According to HSE06, the point defect Re_Si in zincblende GeSi (F-43m, #216) (remark: spin-orbit coupling matters here, and is left out; less sure for a partly filled d or f shell; a charge may not be stable) has a transition level ε(+1/0) measured from the VBM of 0.06 eV and a transition level ε(+1/0) measured down from the CBM of 1.03 eV. At the DD-r2SCAN level, the point defect N_i in beta-Si3N4 (P63/m, #176) (net spin 0 μB at charge -1 and 1 μB at charge -2, in a metastable form at charge -1) (remark: one charge is never the lowest (negative U)) shows a transition level ε(-1/-2) measured from the VBM of 4.73 eV and a transition level ε(-1/-2) measured down from the CBM of 2.22 eV. At the r²SCAN level, the point defect Ta_i in Ga1 N1 (in its lowest form at each charge) (remark: the same atoms are lower as another defect; not checked against measurements) shows a transition level ε(+3/+2) measured from the VBM of 1.70 eV, a pressure coefficient of the energy separation from the VBM up to the (+3/+2) level of -3 meV/GPa and a pressure derivative of the (+3/+2) level depth below the conduction-band minimum of 39 meV/GPa. According to rev-vdW-DF2, substitutional defect Mn_Hf in an unsupported 1T-HfSe2 sheet one monolayer thick (remark: such values missed their lab check) has a transition level ε(0/-1) measured from the VBM of 0.51 eV, a transition level ε(0/-1) measured down from the CBM of 0.06 eV, a (0/-1) transition level referenced to vacuum of -5.18 eV, a transition level ε(-1/-2) measured from the VBM of 1.00 eV, a transition level ε(-1/-2) measured down from the CBM of -0.43 eV and a (-1/-2) transition level referenced to vacuum of -4.69 eV.